DFT (PBEsol) predicts that Ca4AsSbO (I4mm) has a directionally averaged hole effective mass (harmonic mean) of 0.294 m₀, a modulus of rigidity (Hill average) of 37.35 GPa, an aggregate Young's modulus Y (VRH) of 90.96 GPa, a second-order elastic constant C11 of 116.1 GPa and a second-order elastic constant C12 of 28.54 GPa.